Simulation summary

Crystal, Case, Functional, Remark, "H binding energy (positive if bound) relative to interstitial H 5.8 Å into Al0.25Ga0.75N, Fermi level at the Al0.25Ga0.75N VBM [eV]", "E_bind(H) w.r.t. H_i 5.8 Å into Al0.25Ga0.75N, positive if bound, EF = E_midgap of Al0.25Ga0.75N [eV]", "Energy to release H into an interstitial site 5.8 Å into Al0.25Ga0.75N, Fermi level at the Al0.25Ga0.75N conduction-band minimum [eV]"
"interfacial N dangling bond backed by two Ga and one Al, with H added, in Si3N4 on the polar faces of Al0.25Ga0.75N", "d = 1.1 Å into Al0.25Ga0.75N, interface 2: N-polar Al0.25Ga0.75N(000-1)/Si3N4", r2SCAN, one site in one model; a lower structure may be missing; not checked against measurements, 1.37, 2.39, 1.87